PBEsol ΔSCF on r²SCAN+rVV10 geometries gives a surface Co atom (bonded to 9 Co, and to 2 C and Ru of the adsorbate; level with the adsorbate-free surface's top heavy atom) beside the adsorbed product of the step Ru(dmbd)(CO)3 → Ru(dmbd)(CO)2* + CO* (dmbd = 2,3-dimethylbutadiene) on bare Co(0001) (coverage 1.19 per nm²) (remark: its lab check passed, but had no case like this; its calibration, in a metal, may not carry over; the product may have lower forms; about the mean of a spin-split line) a Co 2p3/2 binding energy (referenced to the Fermi level, calibrated to one measured line) of 778.28 eV.